## a-InGaZnO4 cooled at a rate of 3 × 10¹² K/s, Ga atom (bonded to 5 O at 1.86 to 2.04 Å), defect-free, quenched sample 7
r2SCAN with semicore states results
remark: such values missed their lab check; a learned potential made the glass
⁷¹Ga NMR quadrupolar coupling parameter C_Q: -14.1 MHz

## amorphous In-Ga-Zn oxide (In:Ga:Zn = 2:3:1), Ga atom (bonded to 4 O at 1.80 to 1.89 Å) (the higher in coupling of 2 such), defect-free, quenched sample 1
r²SCAN results
remark: such values missed their lab check; a learned potential made the glass; the sign means little, as η is near 1
⁷¹Ga NMR quadrupolar coupling parameter C_Q: 16.2 MHz
ηQ: 0.93

## amorphous multicomponent oxide with In, Ga and Zn cations in a mole ratio of 1:1:4, Ga atom (bonded to 4 O at 1.79 to 1.91 Å), defect-free, quenched sample 2
r²SCAN results
remark: such values missed their lab check; a learned potential made the glass
⁷¹Ga NMR quadrupolar coupling parameter C_Q: -17.9 MHz
ηQ: 0.74

## non-crystalline Ga-Zn oxide of metal composition Ga:Zn = 1:1, Ga atom (bonded to 4 O; 3.87 Å from the defect) at interstitial H (charge -1; as H on metal; nearest metals Zn at 1.6 Å, Ga at 2.2 Å, Ga at 2.4 Å, Ga at 2.9 Å and Ga at 3.0 Å)
HSE06 on r2SCAN geometries results
remark: such values missed their lab check; a learned potential made the glass; usually not the lowest form at this charge
⁷¹Ga NMR quadrupolar coupling parameter C_Q: 8.5 MHz

## amorphous multicomponent oxide with In, Ga and Zn cations in a mole ratio of 2:1:1, Ga atom (bonded to 4 O at 1.76 to 1.88 Å), defect-free, quenched sample 7
HSE06 on r2SCAN geometries results
remark: such values missed their lab check; a learned potential made the glass
⁷¹Ga NMR quadrupolar coupling parameter C_Q: -23.9 MHz

## amorphous multicomponent oxide with In, Ga and Zn cations in a mole ratio of 1:2:1, Ga atom (bonded to 5 O; 2.72 Å from the defect) at an O vacancy holding two H (charge +2; as one H on metal and a hydroxyl; the missing O was bonded to 1 In, 2 Ga and 1 Zn; nearest metals Zn at 1.8 Å, In at 2.0 Å, Ga at 2.4 Å, Ga at 2.8 Å and Ga at 3.2 Å)
HSE06 on r2SCAN geometries results
remark: such values missed their lab check; a learned potential made the glass; includes a lasting rearrangement of the glass
⁷¹Ga NMR quadrupolar coupling parameter C_Q: 16.4 MHz

## Ga2O3 (amorphous), Ga atom (bonded to 5 O; 3.75 Å from the defect) at interstitial H (charge -1; as a hydroxyl; nearest metals Ga at 2.4 Å, Ga at 2.7 Å, Ga at 3.6 Å, Ga at 3.7 Å and Ga at 3.7 Å)
HSE06 on r2SCAN geometries results
remark: such values missed their lab check; a learned potential made the glass; metals trap two of the electrons, and in HSE06 such forms are almost never as stable as charge +1
⁷¹Ga NMR quadrupolar coupling parameter C_Q: -29.1 MHz

## amorphous Ga-Zn oxide (Ga:Zn = 2:1), Ga atom (bonded to 4 O; 3.11 Å from the defect) at an O vacancy holding one H (charge +1; as H on metal; the missing O was bonded to 2 Ga and 1 Zn; nearest metals Ga at 1.8 Å, Zn at 2.2 Å, Ga at 2.8 Å, Ga at 3.1 Å and Ga at 3.3 Å)
HSE06 on r2SCAN geometries results
remark: such values missed their lab check; a learned potential made the glass
⁷¹Ga NMR quadrupolar coupling parameter C_Q: -8.1 MHz

## amorphous multicomponent oxide with In, Ga and Zn cations in a mole ratio of 1:1:2, Ga atom (neighbours O at 1.89, 1.94, 1.94, 1.95 and 2.13 Å; nearest metal Zn at 2.80 Å; 1.7 Å from the defect) at an O vacancy (charge +2; the missing O was bonded to 2 Ga and 1 Zn; nearest metals Ga at 1.7 Å, Zn at 1.9 Å, Ga at 1.9 Å, Zn at 3.3 Å and In at 3.3 Å)
LAK on r2SCAN geometries results
remark: such values missed their lab check; a learned potential made the glass; the structure isn't a minimum in HSE06; includes a lasting rearrangement of the glass
⁷¹Ga NMR quadrupolar coupling parameter C_Q: 24.9 MHz
ηQ: 0.37

## amorphous multicomponent oxide with In, Ga and Zn cations in a mole ratio of 1:3:2, Ga atom (bonded to 4 O; to 5 O without the defect; 3.59 Å from the defect) at an O vacancy (charge 0; the missing O was bonded to 3 Ga; nearest metals Ga at 1.4 Å, Ga at 1.7 Å, Ga at 1.9 Å, Zn at 3.5 Å and Zn at 3.5 Å)
HSE06 on r2SCAN geometries results
remark: such values missed their lab check; a learned potential made the glass
⁷¹Ga NMR quadrupolar coupling parameter C_Q: 24.8 MHz

## non-crystalline Ga-Zn oxide of metal composition Ga:Zn = 5:1, Ga atom (bonded to 4 O at 1.84 to 1.94 Å), defect-free, quenched sample 1
HSE06 on r2SCAN geometries results
remark: such values missed their lab check; a learned potential made the glass
⁷¹Ga NMR quadrupolar coupling parameter C_Q: -13.5 MHz

## amorphous multicomponent oxide with In, Ga and Zn cations in a mole ratio of 2:2:1, Ga atom (neighbours O at 1.80, 1.90, 1.90, 1.97 and 2.00 Å; nearest metal Ga at 2.87 Å; 2.33 Å from the defect) at interstitial H (charge +1; as a hydroxyl; nearest metals Ga at 2.3 Å, Ga at 2.5 Å, Ga at 2.5 Å, In at 2.6 Å and Zn at 3.0 Å)
r²SCAN results
remark: such values missed their lab check; a learned potential made the glass
⁷¹Ga NMR quadrupolar coupling parameter C_Q: 17.8 MHz
ηQ: 0.67

## amorphous multicomponent oxide with In, Ga and Zn cations in a mole ratio of 1:4:1, Ga atom (bonded to 5 O; 3.29 Å from the defect) at interstitial H (charge -1; as a hydroxyl; nearest metals Ga at 2.4 Å, In at 2.4 Å, Ga at 2.6 Å, Ga at 2.7 Å and Ga at 3.3 Å)
HSE06 on r2SCAN geometries results
remark: such values missed their lab check; a learned potential made the glass; metals trap two of the electrons, and in HSE06 such forms are almost never as stable as charge +1; includes a lasting rearrangement of the glass
⁷¹Ga NMR quadrupolar coupling parameter C_Q: -9.1 MHz

## non-crystalline In-Ga oxide of metal composition In:Ga = 1:1, Ga atom (bonded to 4 O; 3.23 Å from the defect) at interstitial H (charge -1; as a hydroxyl; nearest metals Ga at 2.4 Å, Ga at 2.4 Å, Ga at 2.6 Å, In at 2.9 Å and In at 3.1 Å)
HSE06 on r2SCAN geometries results
remark: such values missed their lab check; a learned potential made the glass; it may ionize in a larger cell; metals trap two of the electrons, and in HSE06 such forms are almost never as stable as charge +1; includes a lasting rearrangement of the glass
⁷¹Ga NMR quadrupolar coupling parameter C_Q: 42.8 MHz

## amorphous multicomponent oxide with In, Ga and Zn cations in a mole ratio of 1:3:6, Ga atom (bonded to 4 O at 1.83 to 1.89 Å), defect-free, quenched sample 3
r2SCAN with semicore states results
remark: such values missed their lab check; a learned potential made the glass
⁷¹Ga NMR quadrupolar coupling parameter C_Q: 17.4 MHz